Simulation summary

- Ce2N2Se [#164], (11-20) surface, slab thickness = 3.9 Å: HSE12 (remark: doubtful: it includes the strain energy of another functional's geometry) surface energy 0.94 J m⁻²
- Ga6AuRu5 [#71], (001) surface, slab thickness = 19.1 Å: PET-OMAD-S (machine-learned potential) surface energy 1.77 J m⁻²
- HgF2 [Fm-3m], (110) surface, 9.8 Å film: MACE-MPA-0+D3(BJ) (machine-learned potential) surface energy 0.56 J m⁻²
- Au8Sb [#139], (110) surface, slab thickness = 12.6 Å: SevenNet-l3i5 (machine-learned potential) surface energy 0.80 J m⁻²
- ordered Ta0.5Nb0.5N [#187], (11-20) surface, slab thickness = 5.9 Å: vdW-DF-cx (remark: doubtful: it includes the strain energy of another functional's geometry) surface energy 3.57 J m⁻²
- GaCu2Hf2 [#127], (101) surface, slab thickness = 13.2 Å: HSE06 hybrid DFT (remark: doubtful: it includes the strain energy of another functional's geometry) surface energy 2.05 J m⁻²
- Au2ZnGa2 [P-3m1], (0001) surface, 15.8 Å film: DFT (PBEsol) surface energy 0.71 J m⁻²
- CoSrAsO6 [#149], (11-20) surface, slab thickness = 4.9 Å: PBEsol+U (remark: doubtful: it includes the strain energy of another functional's geometry) surface energy 0.73 J m⁻²
- Ba2Se3 [Cmc21], (010) surface, 13.2 Å film: MACE-MPA-0 (machine-learned potential) surface energy 0.35 J m⁻²
- AgNiCaGe [#129], (100) surface, slab thickness = 9.8 Å: MS1 (remark: doubtful: it includes the strain energy of another functional's geometry) surface energy 0.74 J m⁻²
- Ba4SbTe2Cl [#139], (100) surface, slab thickness = 13.7 Å: r2SCAN meta-GGA surface energy 0.30 J m⁻²
- L21 GaPd2Sc, (110) surface, slab thickness = 11.1 Å: r2SCAN meta-GGA surface energy 1.28 J m⁻²
- Cd3S2Te [#186], (10-10) surface, slab thickness = 3.7 Å: r2SCAN+rVV10 surface energy 0.36 J m⁻²
- Ni3P [Cmcm], (001) surface, 16.4 Å film: HISS (remark: doubtful: it includes the strain energy of another functional's geometry) surface energy 2.05 J m⁻²
- Zn2Pt3Ti2 [#166], (0001) surface, slab thickness = 13.2 Å: MACE-MPA-0 (machine-learned potential) surface energy 0.86 J m⁻²
- ZrKSe2F [#11], (010) surface, slab thickness = 5.7 Å: HISS (remark: doubtful: it includes the strain energy of another functional's geometry) surface energy 0.61 J m⁻²
- Zn3CaGe2 [#12], (100) surface, slab thickness = 14.4 Å: HSE12s (remark: doubtful: it includes the strain energy of another functional's geometry) surface energy 0.90 J m⁻²
- Ga2Os [#70], (001) surface, slab thickness = 8.7 Å: r2SCAN meta-GGA surface energy 1.96 J m⁻²
- Ag4Pt7 [#12], (001) surface, slab thickness = 13.4 Å: r2SCAN meta-GGA surface energy 1.62 J m⁻²
- Al2NiSr [#166], (11-20) surface, slab thickness = 12.5 Å: DFT (PBEsol) surface energy 1.18 J m⁻²
- WSiC2 [R3m], (11-20) surface, 6.2 Å film: r2SCAN meta-GGA surface energy 2.06 J m⁻²
- Cu6Ni5 [#12], (001) surface, slab thickness = 10.7 Å: DFT (PBEsol) surface energy 2.40 J m⁻²
- VNbO4 [Cmm2], (100) surface, 9.9 Å film: GAM (remark: doubtful: it includes the strain energy of another functional's geometry) surface energy 0.64 J m⁻²
- AlMn2W [#225], (110) surface, slab thickness = 4.1 Å: SevenNet-0 (machine-learned potential) surface energy 2.50 J m⁻²